Crystal, Method, Remark, Result
InAlAs (In fraction 0.375)/gallium arsenide heterostructure on a (110) GaAs substrate, HSE06 + SOC, -, ΔEc (GaAs relative to In0.375Al0.625As) -0.051 eV; ΔEv (In0.375Al0.625As relative to GaAs) -0.134 eV; calculated energy gap of In0.375Al0.625As 1.489 eV; calculated energy gap of GaAs 1.304 eV
ZnCdS (Zn fraction 0.5625)/zinc selenide heterostructure on a (001) Zn0.5625Cd0.4375S substrate, HSE06 + SOC, -, ΔEc (ZnSe relative to Zn0.5625Cd0.4375S) 0.346 eV; ΔEv (Zn0.5625Cd0.4375S relative to ZnSe) -0.683 eV; calculated energy gap of Zn0.5625Cd0.4375S 2.666 eV; calculated energy gap of ZnSe 2.329 eV
ZnMgSe (Zn fraction 0.8125)/cadmium sulfide heterostructure on a (001) GaAs substrate, HSE06 + SOC, -, ΔEc (CdS relative to Zn0.8125Mg0.1875Se) -0.887 eV; ΔEv (Zn0.8125Mg0.1875Se relative to CdS) 0.440 eV; calculated energy gap of Zn0.8125Mg0.1875Se 2.490 eV; calculated energy gap of CdS 2.043 eV
ZnSSe (Se fraction 0.9375)/ZnSeTe (Te fraction 0.125) heterostructure on a (001) GaAs substrate, HSE06 + SOC, -, ΔEc (ZnSe0.875Te0.125 relative to ZnS0.0625Se0.9375) 0.010 eV; ΔEv (ZnS0.0625Se0.9375 relative to ZnSe0.875Te0.125) -0.279 eV; calculated energy gap of ZnS0.0625Se0.9375 2.340 eV; calculated energy gap of ZnSe0.875Te0.125 2.072 eV
Si0.25Ge0.75/Si0.5625Ge0.4375 on Si0.75Ge0.25(001), HSE06 + SOC, -, ΔEc (Si0.5625Ge0.4375 relative to Si0.25Ge0.75) -0.124 eV; ΔEv (Si0.25Ge0.75 relative to Si0.5625Ge0.4375) 0.332 eV; calculated energy gap of Si0.25Ge0.75 0.728 eV; calculated energy gap of Si0.5625Ge0.4375 0.936 eV
CdSSe (Se fraction 0.1875)/indium phosphide heterostructure on a (110) InP substrate, HSE06 + SOC, this method failed a lab check: barrier for electrons, ΔEc (InP relative to CdS0.8125Se0.1875) 0.214 eV
Sr0.5Pb0.5Hf0.25Sn0.75O3/SrHf0.75Sn0.25O3 heterostructure on a (001) NdScO3 substrate, a dielectric-dependent hybrid + SOC, this method failed a lab check: barrier for electrons, ΔEc (SrHf0.75Sn0.25O3 relative to Sr0.5Pb0.5Hf0.25Sn0.75O3) 1.367 eV
In0.125Ga0.875As0.0625Sb0.9375/gallium antimonide heterostructure on a (110) GaSb substrate, HSE06 + SOC, -, ΔEc (GaSb relative to In0.125Ga0.875As0.0625Sb0.9375) 0.156 eV; ΔEv (In0.125Ga0.875As0.0625Sb0.9375 relative to GaSb) 0.019 eV; calculated energy gap of In0.125Ga0.875As0.0625Sb0.9375 0.419 eV; calculated energy gap of GaSb 0.593 eV